DFT results

Task: estimate the transition-state theory on optB88-vdW//r²SCAN+rVV10 (no better than guessing on published processes) result for the initial uptake of bis(cyclopentadienyl)dihydridomolybdenum with no inhibitor on clean Ru(0001) compared with amorphous SiO2 with an OH density of 4.1 nm⁻² (at 10 Pa precursor) (remark: r2SCAN+rVV10 missed its lab check on sticking probabilities; first steps on ideal surfaces, not a film's selectivity; one patch of a glass that a learned potential made; the limits are for a further step that takes 1 s or no time; the slab has a lower form; this approach missed its lab check on selectivity; uptake on Ru(0001) may be too high; uptake on SiO2 may be too high).
Answer: lower estimate of log10 of the relative uptake rate, Ru(0001) vs. SiO2, at T = 150 °C 0.0, lower estimate of log10 of the relative uptake rate, Ru(0001) vs. SiO2, at T = 250 °C 1.1, log10(uptake rate on Ru(0001) / uptake rate on SiO2) at 150 °C, upper limit 2.9 and log10(uptake rate on Ru(0001) / uptake rate on SiO2) at 250 °C, upper limit 3.2